Calculated properties

When TaNb5N6 (space group Cm, monoclinic) ((001) plane strained biaxially by +1.5%) is calculated with PET-OMAD-S (machine-learned potential), the energy relative to the unstrained structure is 8.245 meV per atom and the mean in-plane normal stress in the tension-positive convention is 8.271 GPa.

When In3Al2As5 (space group Cm) (-0.75% biaxial strain in the (001) plane) is calculated with DFT (r2SCAN), the energy relative to the unstrained structure is 1.070 meV per atom and the mean in-plane normal stress in the tension-positive convention is -0.860 GPa.

When Sc2InGaSe6 (space group R3, rhombohedral) ((0001) plane strained biaxially by +2%) is calculated with DFT (PBEsol), the energy relative to the unstrained structure is 6.096 meV per atom and the mean in-plane normal stress in the tension-positive convention is 2.097 GPa.

We ran PET-OMat-S (machine-learned potential) on MgCu2SiSe4 (space group Pmn21) (-3% uniaxial strain along [100]) and found that its energy relative to the unstrained structure is 4.220 meV per atom and its uniaxial tensile stress (negative in compression) is -1.983 GPa.

When cubic strontium titanate ((001) plane strained biaxially by -4.5%) is calculated with WC, the energy relative to the unstrained structure is 69.39 meV per atom and the mean in-plane normal stress in the tension-positive convention is -22.79 GPa.

We ran DFT (PBEsol) on GeSb2SeTe3 (space group R3m, rhombohedral) (uniaxial strain ε = +2.4% along [0001]) and found that its energy relative to the unstrained structure is 1.903 meV per atom and its uniaxial tensile stress (negative in compression) is 0.936 GPa.

We ran GFN1-xTB (tight binding) on InGaAlP3 (space group P3m1, trigonal) ((0001) plane strained biaxially by -1%) and found that its energy relative to the unstrained structure is 2.120 meV per atom and its mean in-plane normal stress in the tension-positive convention is -1.460 GPa.

We ran DFT (PBE) on a sheet of SnSe2 (+2.4% biaxial strain in its plane) and found that its energy relative to the unstrained structure is 10.53 meV per atom and its mean in-plane 2D stress (positive = tensile) is 1.559 N/m.

We ran PET-MAD-S 1.6 (machine-learned potential) on SnGe (space group R-3m) (+1.5% uniaxial strain along [11-20]) and found that its energy relative to the unstrained structure is 1.430 meV per atom and its uniaxial tensile stress (negative in compression) is 1.056 GPa.

We ran DFT (PBE) on Hf3ZrO8 (space group P-4m2, tetragonal) ((001) plane strained biaxially by +1.2%) and found that its energy relative to the unstrained structure is 5.317 meV per atom and its mean in-plane normal stress in the tension-positive convention is 6.496 GPa.

We ran SevenNet-l3i5 (machine-learned potential) on Ta4C5 (space group I4/m, tetragonal) (under biaxial strain of +2% in the (001) plane, other dimensions fixed) and found that its energy relative to the unstrained structure is 17.15 meV per atom and its mean in-plane normal stress in the tension-positive convention is 10.44 GPa.

When In3GaN4 (space group Pm, monoclinic) (applied [010]–[100] shear of +3.6%) is calculated with GFN1-xTB (tight binding), the energy relative to the unstrained structure is 1.760 meV per atom and the shearing stress is 0.974 GPa.

When Sc7InN8 (space group C2/m, monoclinic) ((010) plane strained biaxially by -1%) is calculated with PET-MAD-S 1.6 (machine-learned potential), the energy relative to the unstrained structure is 3.212 meV per atom and the mean in-plane normal stress in the tension-positive convention is -4.598 GPa.

When FeCoPdCu (space group Pmmm, orthorhombic) ((001) plane strained biaxially by -1.5%) is calculated with PET-OMat-S (machine-learned potential), the energy relative to the unstrained structure is 4.980 meV per atom and the mean in-plane normal stress in the tension-positive convention is -4.381 GPa.

We ran DFT (PBEsol) on SnSi6Ge7 (space group C2, monoclinic) (under biaxial strain of +1% in the (100) plane, other dimensions fixed) and found that its energy relative to the unstrained structure is 2.466 meV per atom and its mean in-plane normal stress in the tension-positive convention is 1.747 GPa.

We ran MACE-MPA-0 (machine-learned potential) on W4FeNiB4 (space group C2/m) (-1.5% biaxial strain in the (100) plane) and found that its energy relative to the unstrained structure is 10.06 meV per atom and its mean in-plane normal stress in the tension-positive convention is -10.48 GPa.

When BaCa2PbO (space group P4/mmm) (+1% biaxial strain in the (100) plane, other dimensions held) is calculated with SevenNet-0 (machine-learned potential), the energy relative to the unstrained structure is 1.556 meV per atom and the mean in-plane normal stress in the tension-positive convention is 0.878 GPa.

We ran PET-OMat-S (machine-learned potential) on Fe3Co2Ni (space group P4/mmm, tetragonal) (under biaxial strain of -3.6% in the (001) plane, other dimensions fixed) and found that its energy relative to the unstrained structure is 22.82 meV per atom and its mean in-plane normal stress in the tension-positive convention is -9.378 GPa.

We ran DFT (r2SCAN) on calcium orthostannate (space group Pbam, orthorhombic) (uniaxial strain ε = -1.5% along [001]) and found that its energy relative to the unstrained structure is 2.050 meV per atom and its uniaxial tensile stress (negative in compression) is -3.393 GPa.

When Sc3GaN4 (space group P4/mmm, tetragonal) (applied [100]–[001] shear of +3.6%) is calculated with SevenNet-l3i5 (machine-learned potential), the energy relative to the unstrained structure is 6.042 meV per atom and the shearing stress is 4.806 GPa.

When a two-dimensional structure of bismuth telluride (ε_biax = +0.5% in plane) is calculated with PET-OMat-S+D3(BJ) (machine-learned potential), the energy relative to the unstrained structure is 0.307 meV per atom and the mean in-plane 2D stress (positive = tensile) is 0.297 N/m.

We ran rVV10 on Ge5C7 (space group P3m1) (-2% biaxial strain in the (0001) plane) (remark: doubtful) and found that its energy relative to the unstrained structure is 11.79 meV per atom.

When TiNi15Al4 (space group P4/mmm, tetragonal) ((110) plane strained biaxially by -0.75%) is calculated with PET-OMat-S (machine-learned potential), the energy relative to the unstrained structure is 1.450 meV per atom and the mean in-plane normal stress in the tension-positive convention is -2.766 GPa.

When HfTa2Nb2C5 (space group Cm, monoclinic) ((001) plane strained biaxially by +1.6%) is calculated with PET-OMAD-S (machine-learned potential), the energy relative to the unstrained structure is 9.302 meV per atom and the mean in-plane normal stress in the tension-positive convention is 8.249 GPa.